Ag3AsO4 (space group P-43n), +1% biaxial strain in the (001) plane by PBEsol → density of states within about 0.4 eV of the Fermi level 0.317 states/eV per atom, energy relative to the unstrained cell 0.692 meV/atom, mean in-plane stress, positive in tension 0.752 GPa
AgPd4Sr (space group F-43m) by GAM → density of states within about 0.4 eV of the Fermi level 0.663 states/eV per atom
B4Fe6MnPd (space group Amm2) by HSE06 → density of states within about 0.4 eV of the Fermi level 0.262 states/eV per atom, spin polarisation near the Fermi level -7.41 %, largest spin moment on one atom 3.273 μB, energy of mixing from Fe3MnB2 and Fe3PdB2 in the Fmm2 structure -7.687 meV/atom
Rh3Pd3Zn3InGa2 (space group Cmm2), at 2 GPa by HSEsol → density of states within about 0.4 eV of the Fermi level 0.243 states/eV per atom
IrPt10Rh (space group I4/mmm), at 4.5 GPa by LDA (VWN) → density of states within about 0.4 eV of the Fermi level 1.456 states/eV per atom
C4Fe3La2Mo (space group C222) by r²SCAN → density of states within about 0.4 eV of the Fermi level 0.774 states/eV per atom, highest zone-centre vibration of the computed cell 617.3 cm⁻¹, energy of mixing from LaFe2C2 and LaMo2C2 in the I4/mmm structure 73.59 meV/atom
HfPt4Se9Te (space group P3m1), +2.4% biaxial strain in the (0001) plane, other dimensions held by r²SCAN+rVV10+SOC → density of states within about 0.4 eV of the Fermi level 0.241 states/eV per atom, energy relative to the unstrained cell 15.70 meV/atom, mean in-plane stress, positive in tension 4.437 GPa
B2 AlPd by r²SCAN → density of states within about 0.4 eV of the Fermi level 0.305 states/eV per atom
Al2AsS3Sc2 (space group Imm2) by HSE06 → density of states within about 0.4 eV of the Fermi level 0.425 states/eV per atom, highest zone-centre vibration of the computed cell 309.0 cm⁻¹, energy of mixing from Sc4AsS3 and Al4AsS3 in the I4/mmm structure 95.99 meV/atom
A15 IrV3 (space group Pm-3n) by PBEsol → density of states within about 0.4 eV of the Fermi level 0.804 states/eV per atom, highest zone-centre vibration of the computed cell 333.8 cm⁻¹
C3Ge7Si4 (space group R3m) by r²SCAN → density of states within about 0.4 eV of the Fermi level 0.064 states/eV per atom
Al3Co2Ti (space group P4/mmm) by PBEsol → density of states within about 0.4 eV of the Fermi level 0.610 states/eV per atom, highest zone-centre vibration of the computed cell 399.0 cm⁻¹
Hf3S2Se (space group Cmcm) by WC → density of states within about 0.4 eV of the Fermi level 0.327 states/eV per atom
Sc4Ti2MgZnN2 (space group I4/mmm) by LDA (VWN) → density of states within about 0.4 eV of the Fermi level 0.744 states/eV per atom
Co3MnNi3Pt3W2 (space group P-1) by HSE06 → density of states within about 0.4 eV of the Fermi level 0.439 states/eV per atom, spin polarisation near the Fermi level 30.62 %, largest spin moment on one atom 4.191 μB
NZr3 (space group P6322) by HSE06 → density of states within about 0.4 eV of the Fermi level 0.393 states/eV per atom
Hf2Ir6Pt3Zr (space group C2/m), +1.5% biaxial strain in the (001) plane by AM05 → density of states within about 0.4 eV of the Fermi level 0.536 states/eV per atom, energy relative to the unstrained cell 12.88 meV/atom, mean in-plane stress, positive in tension 8.928 GPa
Si5C (space group P-6m2), -1% uniaxial strain along [1-100] by r²SCAN → density of states within about 0.4 eV of the Fermi level 0.110 states/eV per atom, energy relative to the unstrained cell 0.768 meV/atom, uniaxial stress, positive in tension -1.513 GPa
ordered Sr5Mg0.5Cd0.5 (space group I4/mmm) by v2-sregTM → density of states within about 0.4 eV of the Fermi level 1.209 states/eV per atom
Hf2Si2TaW (space group P-4m2) by rev-vdW-DF2 → density of states within about 0.4 eV of the Fermi level 0.396 states/eV per atom
cubic FeO3Sr by BEEF-vdW → density of states within about 0.4 eV of the Fermi level 0.266 states/eV per atom, spin polarisation near the Fermi level -32.02 %, largest spin moment on one atom 2.905 μB [lab value: ordered moment = 2.7 μB (cubic perovskite, for Fe, 77 K, stoichiometric, helical order)]
Hf6NbCr2In3 (space group Cmmm) by r²SCAN → density of states within about 0.4 eV of the Fermi level 0.688 states/eV per atom, highest zone-centre vibration of the computed cell 229.2 cm⁻¹, energy of mixing from Hf2CrIn and Hf2NbIn in the P4/mmm structure 18.02 meV/atom
BaGeMn2Pb (space group Cmcm) by PBEsol (remark: not the ground state) → density of states within about 0.4 eV of the Fermi level 0.803 states/eV per atom, spin polarisation near the Fermi level -14.77 %, shear modulus (Hill average) 25.66 GPa, Young's modulus (Hill average) 64.53 GPa, highest zone-centre vibration of the computed cell 251.4 cm⁻¹, largest spin moment on one atom 3.321 μB
Al6Rh4TaTi (space group I4/mmm) by HSEsol → density of states within about 0.4 eV of the Fermi level 0.255 states/eV per atom